Computed values

## Fe₄Ni [Fmmm]
GGA-PBEsol results
V/N: 10.8 Å³/atom

## Pb₃HfTi₂O₉ [P4mm]
PBE+U results
directional harmonic mean hole mass ⟨1/mh*⟩⁻¹: 0.585 m_0